First-principles data

- Ga2O3 (gallium(III) oxide) (space group C2/m), β-gallia-type structure, axes b < c < a, β = 104°, in tension along [101], other stresses relaxed: HSE06 on r²SCAN geometries (remark: on a coarse k-mesh that may miss the band edges) band gap (at r2SCAN's highest stress) 3.63 eV
- Si (silicon) (space group Fd-3m), ordered Ga-for-Si substitution (1 per 16 Si sites), neutral Si15Ga cell of symmetry F-43m, in tension along [111], other stresses relaxed: HSE06 on r²SCAN geometries (remark: on a coarse k-mesh that may miss the band edges) band gap (from the highest filled to the lowest empty level, so zero if the guest adds carriers, at r2SCAN's highest stress) 0.00 eV
- AlN (aluminum nitride) (space group P63mc), ordered S-for-N substitution (1 per 8 N sites), wurtzite structure, neutral Al8N7S cell of symmetry P3m1, in shear on (10-10) along [-12-10], other stresses relaxed: HSE06 on r²SCAN geometries (remark: on a coarse k-mesh that may miss the band edges) band gap (from the highest filled to the lowest empty level, so zero if the guest adds carriers, at r2SCAN's highest stress) 0.00 eV
- SiO2 (silicon dioxide) (space group P3121), α-quartz structure, in biaxial tension in (0001), equal strains in the plane, free along its normal: HSE06 on r²SCAN geometries (remark: past the first instability in r2SCAN; on a coarse k-mesh that may miss the band edges) band gap (at r2SCAN's highest stress) 0.81 eV
- Σ13 (320)[001] symmetric tilt grain boundary in rutile TiO2: DFT (PBEsol) (remark: from thin grains and few k-points, so it can be tenths of an eV off; the two grains' band edges are offset, which narrows the gap; may depend on the cell's size) calculated band gap 1.44 eV
- Σ99 (771)[1-10] symmetric tilt grain boundary in diamond-cubic C: HSE06 hybrid DFT (remark: from thin grains and few k-points, so it can be tenths of an eV off; a lower structure may exist) calculated band gap 4.60 eV, highest occupied level relative to the bulk valence band maximum 0.00 eV, lowest empty level relative to the bulk conduction band minimum -0.75 eV
- Ge (germanium) (space group Fd-3m), in biaxial tension in (100), equal strains in the plane, free along its normal: HSE06 on r²SCAN geometries (remark: on a coarse k-mesh that may miss the band edges) band gap (at r2SCAN's highest stress) 0.00 eV
- GaAs (space group F-43m), in tension along [111], other stresses relaxed: r2SCAN meta-GGA (remark: on a k-mesh that may miss the band edges) calculated band gap (at 12.5% tensile strain) 0.00 eV, calculated band gap (at 15% tensile strain) 0.00 eV, calculated band gap (at 17.5% tensile strain) 0.00 eV